Calculated properties

Crystal, Case, Theory, Remark, ⁷³Ge Fermi contact hyperfine interaction [MHz], ⁷³Ge axial hyperfine parameter b (defined by A∥ = a + 2b) [MHz]
zinc-blende SiGe, "C–vacancy defect pair (C_{Si}–V_{Si}), an ordered alloy, charge +1, spin 1/2, about Cs symmetry, nucleus: Ge with 1 C at 2.07 Å and 2 Si at 2.47 Å, with the most spin", DD-PBE0 on HSE06 geometries, sensitive to the k-mesh; the isotropic part lacks core polarization, -122, -15.0